[DFT-PBEsol] CsY2F7 [Cmmm, orthorhombic]: electron band mass = 0.55 mₑ